Compound & Symmetry & System & Method & Remark & Highest thermodynamically stable charge state [e] \\
\hline
cubic Y2O3 & Ia-3 & Cu on Y's site, on the 8a site with 6 O neighbours at a mean 2.28 Å & DFT-HSE06 & the carriers may be the host's own; a charge may not be stable; this method missed its lab check & 2 \\